DFT results

* α-cristobalite SiO<sub>2</sub>(101) surface with 4.9 Si-CH<sub>3</sub> groups per nm², Cl atom (bonded to Al) of intact adsorbed AlMe2Cl, at a coverage of 0.61/nm²: HSE06 ΔSCF on r²SCAN+rVV10 geometries (remark: not checked against measurements) core-level Cl 2p3/2 binding-energy shift (relative to Cl bonded to Al in gaseous AlMe2Cl) -2.06 eV